Simulation summary

KMgAs (P4/nmm, No. 129) by r2SCAN+rVV10 -> net magnetic moment 0.00 μB/atom
PdAs (P$\bar{3}$m1, No. 164) by r2SCAN -> net magnetic moment 0.00 μB/atom